compound & system & theory & remark & binding energy (positive if bound) relative to 3 free H atoms (Fermi level at the CBM of 4H-SiC) [eV] \\
\hline
Si vacancy with added 3 H near the interface of SiO2 on the polar faces of 4H-SiC & in the 4H-SiC, 0.7 Å away from interface 1 with SiO2, Si face (0001) & HISS & one site in one model; not checked against measurements & 10.94 \\